Simulation summary

[r2SCAN+rVV10] a free-standing (110) film of 8 cation layers cut from tetragonal (P42/nmc) Hf0.5Zr0.5O2, indexed on a 3.6 × 3.6 × 5.2 Å cell, Hf and Zr in alternate planes, with 2 H2O taken up on each face per 26 Å² cell (remark: not checked against measurements; it may have no barrier to the lower form; only metastable): mean interplanar spacing of cation planes 1 and 2 over both film surfaces, indexed from each surface inwards = 2.532 angstrom, mean interplanar spacing of cation planes 2 and 3 over both film surfaces, indexed from each surface inwards = 2.527 angstrom, mean interplanar spacing of cation planes 3 and 4 over both film surfaces, indexed from each surface inwards = 2.534 angstrom, mean interplanar spacing of cation planes 4 and 5 over both film surfaces, indexed from each surface inwards = 2.531 angstrom
[r2SCAN+rVV10] isolated slab with 5 metal-atom layers built from bulk ferroelectric Pca21 ZrO2 in the (111) orientation, polar along c, added Cl⁻/H⁺ ion pairs at 1 per 46 Å² cell, anion on the positive face and cation on the negative (remark: not checked against measurements): cation layer 1–2 spacing (numbering from the +P face) = 2.968 angstrom, cation layer 2–3 spacing (numbering from the +P face) = 2.960 angstrom, cation layer 3–4 spacing (numbering from the +P face) = 2.969 angstrom, cation layer 4–5 spacing (numbering from the +P face) = 2.954 angstrom
[r2SCAN+rVV10] isolated slab with 5 metal-atom layers built from bulk ferroelectric Pca21 HfO2 in the (111) orientation, c is the polar axis, 3 O exchanged for 2 N, 1× per 45 Å² on each surface (remark: not checked against measurements): cation layer 1–2 spacing (numbering from the +P face) = 2.901 angstrom, cation layer 2–3 spacing (numbering from the +P face) = 2.926 angstrom, cation layer 3–4 spacing (numbering from the +P face) = 2.974 angstrom, cation layer 4–5 spacing (numbering from the +P face) = 2.868 angstrom